Calculations on AgP14Sn (space group Pnma) with r²SCAN yield a heat of formation of -0.02 eV atom⁻¹.